First-principles data

Q: What does r²SCAN give for Cr3B2(101) (P4/mbm, #127) (8.9 Å film) (remark: doubtful: the cells may be in different spin or electronic states, so their differences needn't come from the stated change)?
A: The electron work function is 4.18 eV.